Computed values

Task: estimate the harmonic transition-state theory on RPBE//rev-vdW-DF2 result for the splitting of adsorbed C2 into 2 adsorbed carbon atoms on the (110) surface of molybdenum.
Answer: log10 of the forward rate coefficient in s⁻¹ at 200 °C -4.7, log10 of the forward rate coefficient in s⁻¹ at 300 °C -1.5, log10 of the forward rate coefficient in s⁻¹ at 400 °C 0.7 and log10(k_rev/s⁻¹) at 300 °C, per site at unit coverages 1.0

Task: estimate the harmonic transition-state theory on RPBE//rev-vdW-DF2 result for the reaction CH2C(C)CHO* + O* → CH2C(C)CO* + OH* on the Ru(10-15) surface.
Answer: log10 of the forward rate constant in site⁻¹ s⁻¹ at 200 °C and unit coverages -8.9, log10 of the forward rate constant in site⁻¹ s⁻¹ at 300 °C and unit coverages -5.1, log10 of the forward rate constant in site⁻¹ s⁻¹ at 400 °C and unit coverages -2.4 and log10(k_rev/s⁻¹) at 300 °C, per site at unit coverages -0.8

Task: estimate the harmonic transition-state theory on RPBE//rev-vdW-DF2 result for the reaction PFO* → PO* + F* on Rh(111).
Answer: log10 of the forward rate coefficient in s⁻¹ at 200 °C 4.7, log10 of the forward rate coefficient in s⁻¹ at 300 °C 6.3, log10 of the forward rate coefficient in s⁻¹ at 400 °C 7.3 and log10(k_rev/s⁻¹) at 300 °C, per site at unit coverages 8.6

Task: estimate the harmonic transition-state theory on optB88-vdW//rev-vdW-DF2 result for the reaction NH3* + Cl* → NH2* + HCl* on the Ir(111) surface (remark: the same calculation in rev-vdW-DF2 missed its lab check on barriers).
Answer: log10 of the forward rate constant in site⁻¹ s⁻¹ at 200 °C and unit coverages -5.6, log10 of the forward rate constant in site⁻¹ s⁻¹ at 300 °C and unit coverages -2.5, log10 of the forward rate constant in site⁻¹ s⁻¹ at 400 °C and unit coverages -0.2 and log10(k_rev/s⁻¹) at 300 °C, per site at unit coverages 8.5